Simulation summary

crystal  system  functional  remark  barrier height from the separately adsorbed reactants [eV]
hydrogenation of the surface acac ligand to Hacac* by CH3OH*, leaving CH3O*, on Mo(111)  Hacac: acetylacetone (enol), acac: acetylacetonate  rev-vdW-DF2  this method missed its lab check; the saddle has no imaginary mode on a rigid slab  0.10
reaction Co(iPr-amd)2* + O* → Co(CH3CH(CH2)NC(CH3)NCH(CH3)CH3)(iPr-amd)* + OH* on Co(0001)  iPr-amd: N,N'-diisopropylacetamidinate  r2SCAN+rVV10//rev-vdW-DF2  the same calculation in rev-vdW-DF2 missed its lab check; its magnetic state may differ from rev-vdW-DF2's; the barrier may be far too high, as the path may not begin at the reactant's lowest pose  1.91
Langmuir–Hinshelwood step H* + Ti(CH3CH(CH3)O)(NH)* → CH3CH(CH3)OH* + Ti(NH)* on TiN(100) (N/Ti-terminated)  -  rev-vdW-DF2  this method missed its lab check; the saddle is only one stage's, and another may be higher; DFT didn't follow the whole path  2.04
the reaction H2O* + O* → 2 OH* on Pt(111)  -  rev-vdW-DF2  this method missed its lab check; the top lies below the separated reactants or products  0.33
surface reaction CH3C(CH2)(O)C(CH)CH2* + O* ⟶ CH3C(CH)(O)C(CH)CH2* + OH* on the Ru(10-11) slab  -  rev-vdW-DF2  this method missed its lab check  1.56
reaction MoI* + H* → Mo* + HI* on Si-terminated hexagonal MoSi2(10-11)  -  rev-vdW-DF2  this method missed its lab check  2.42
surface reaction CHCHCH* + O* ⟶ CHCHC* + OH* on the Rh(211) slab  -  RPBE//rev-vdW-DF2  -  1.21
Ta(NH)Br3_ad + H_ad → Ta(NH)Br2_ad + HBr_ad on TaN(10-11) (ε phase, N-terminated)  -  optB88-vdW//rev-vdW-DF2  the same calculation in rev-vdW-DF2 missed its lab check; the path may rise further; only an estimate, as no saddle converged  4.54
Si2H6* + Br* → SiH3SiH2* + HBr* on Si-terminated tetragonal WSi2(112)  -  rev-vdW-DF2  this method missed its lab check; a lower path, on which other bonds change too, may exist  1.24
surface reaction CH3C(O)NCH2* + O* ⟶ CH3C(O)NCH* + OH* on the Ir(111) slab  -  r2SCAN+rVV10//rev-vdW-DF2  the same calculation in rev-vdW-DF2 missed its lab check  1.53
the reaction MoF6* + Si* → MoF5* + SiF* on Si-terminated Mo5Si3(110)  -  r2SCAN+rVV10//rev-vdW-DF2  the same calculation in rev-vdW-DF2 missed its lab check; the saddle is only one stage's, and another may be higher; DFT didn't follow the whole path  0.99
step TaBr5* + H* → TaBr4* + HBr* on Al3Ta(110) with Al termination  -  RPBE//rev-vdW-DF2  close to its periodic image, so may depend on the cell's size; probably too high; only an estimate, as no saddle converged  0.40
surface reaction N(CH3)3* + O* ⟶ CH3N(CH2)CH3* + OH* on the W(110) slab  -  r2SCAN+rVV10//rev-vdW-DF2  the same calculation in rev-vdW-DF2 missed its lab check  1.47
the reaction Al(CH3CH(CH2)CH3)2* + TiF4* → Al(CH3CH(CH2)CH3)2F* + TiF3* on Al-terminated Al3Ti(110)  -  rev-vdW-DF2  this method missed its lab check; the barrier may be too low, as DFT didn't follow the whole path  1.14
surface reaction CH3CH(CH3)N* + O* ⟶ CH3C(CH3)N* + OH* on the Ni(111) slab  -  r2SCAN+rVV10//rev-vdW-DF2  the same calculation in rev-vdW-DF2 missed its lab check  1.18
reaction PtF6* + Si* → PtF5* + SiF* on Si-terminated PtSi(011) (axes b < a < c)  -  RPBE//rev-vdW-DF2  the surface itself rearranges; DFT didn't follow the whole path  0.72
reaction SiH4* + Cl* → SiH3* + HCl* on Si-terminated ZrSi2(021) (axes c < a < b)  -  optB88-vdW//rev-vdW-DF2  the same calculation in rev-vdW-DF2 missed its lab check; probably too high; only an estimate, as no saddle converged  1.58
the reaction Ni(Me-amd)2* + H* → Ni(Me-amd)* + HMe-amd* on Ni-terminated δ-Ni2Si(100) (axes b < a < c)  HMe-amd: N,N'-dimethylacetamidine, Me-amd: N,N'-dimethylacetamidinate  optB88-vdW//rev-vdW-DF2  the same calculation in rev-vdW-DF2 missed its lab check; the saddle is only one stage's, and another may be higher; the barrier may be far too high, as the path may not begin at the reactant's lowest pose; DFT didn't follow the whole path  0.88
AlH(CH3)2* + CuI* -> AlH(CH3)2I* + Cu* on Al-terminated θ-CuAl2 (001)  -  rev-vdW-DF2  this method missed its lab check; the surface itself rearranges  0.63
*MoNCl + *H → *MoN + *HCl over Mo/N-terminated β-phase Mo2N(001)  -  rev-vdW-DF2  this method missed its lab check; probably too high; only an estimate, as no saddle converged  4.14
surface reaction CCCH2O* + O* ⟶ CCCHO* + OH* on the Cu(111) slab  -  rev-vdW-DF2  this method missed its lab check  0.77
MoO2Br2 + SiI3 → MoO2Br + SiBrI3 reaction with all species adsorbed on Si-terminated Mo3Si(110)  -  rev-vdW-DF2  this method missed its lab check; a much lower path may exist; only an estimate, as no saddle converged  1.25
formation of IrCl* and HCl* from IrCl2* and H* on the Si-terminated (011) facet of IrSi (unit cell with b < a < c)  -  optB88-vdW//rev-vdW-DF2  the same calculation in rev-vdW-DF2 missed its lab check  1.07
the reaction Co(tmeda)Cl2* + Al(N(CH3)2)2* → Co(tmeda)Cl* + Al(N(CH3)2)2Cl* on Al/Co-terminated CoAl(110)  tmeda: tetramethylethylenediamine  rev-vdW-DF2  this method missed its lab check; close to its periodic image, so may depend on the cell's size; only an estimate, as no saddle converged  0.61